First-principles data

Crystal & Symmetry & Case & Theory & Remark & Result & measured \\
\hline
orthorhombic Ca$_3$ZnO$_4$ & Cmmm, No. 65 & - & optB88-vdW & without LO-TO splitting & maximum zone-center phonon frequency (no LO-TO splitting) 513 cm-1 & - \\
rhombohedral LaNi & R$\bar{3}$m, No. 166 & - & DFT-HSE06 & - & ΔH$_f$ -0.26 eV/atom & LaNi (Cmcm): formation enthalpy -49.6 kJ/mol (298 K, high temperature calorimetry) \\
cubic ZrCoPtZn & F$\bar{4}$3m, No. 216 & at the lattice parameters of ZrCoNiZn & DFT-HSE06 & - & theoretical electronic band gap 0.00 eV & - \\
In3Ga2P5 & I-4m2 & - & DFT-r2SCAN & without LO-TO splitting & maximum zone-center phonon frequency (no LO-TO splitting) 359 cm-1 & - \\
tetragonal ordered GaAs$_{0.6}$Sb$_{0.4}$ & I$\bar{4}$m2, No. 119 & - & revPBE0 & - & theoretical electronic band gap 1.45 eV & GaAs0.6Sb0.4 (alloy, F-43m): band gap 0.95 eV (298 K, E0 transition; flash-evaporated films and bulk samples, optical measurement) \\
Hf3ZrN4Se2 & Cm & - & DFT-r2SCAN & - & conduction-band effective mass 0.42 m_e & - \\
MgMn3SeTe3 & C2 & on the lattice of MgMn3STe3 & DFT-HSE06 & - & largest single-site spin moment (m$_{max}$) 4.394 μB & - \\
CaZn2H3O3F3 & Cm & - & SevenNet-0+D3(BJ) (machine-learned potential) & - & average volume per atom 11.2 Å³/atom & - \\
wurtzite MgSe & - & -4.5% (10$\bar{1}$0) biaxial strain, out-of-plane dimension fixed & PET-OMat-S (machine-learned potential) & - & energy relative to the unstrained structure 36.12 meV per atom; ⟨σ$_∥$⟩ (tension positive) -5.184 GPa & - \\
BaLuO2Cl & P4mm & - & PET-MAD-S 1.6+D3(BJ) (machine-learned potential) & without LO-TO splitting & maximum zone-center phonon frequency (no LO-TO splitting) 455 cm-1 & - \\
tetragonal ordered V$_2$Si$_{0.25}$Ge$_{0.75}$ & P422, No. 89 & - & DFT-r2SCAN & - & average volume per atom 13.7 Å³/atom & - \\
Ca2MgNBi & P4/mmm & - & DFT (LDA) & - & theoretical electronic band gap 0.00 eV & - \\